* orthorhombic ZrGe (zirconium monogermanide) (Cmcm, orthorhombic): r2SCAN spectral reflectance R(λ) at 450 nm 46 %, spectral reflectance R(λ) at 550 nm 50 %, spectral reflectance R(λ) at 633 nm 50 %, spectral reflectance R(λ) at 650 nm 51 %